compound; theory; remark; lg(k_fwd/s⁻¹) at 200 °C; lg(k_fwd/s⁻¹) at 300 °C; lg(k_fwd/s⁻¹) at 400 °C; log10 of the backward rate constant in site⁻¹ s⁻¹ at 300 °C and unit coverages
reaction Ru(C2H5)Cp(CO)* → Ru(C2H5)(Cp)* + CO* on Ru(10-15); harmonic transition-state theory on rev-vdW-DF2; "this method missed its lab check on barriers; an adsorbate's ring lies on the surface, and has nearly left its metal"; 11.8; 12.0; 12.2; 10.9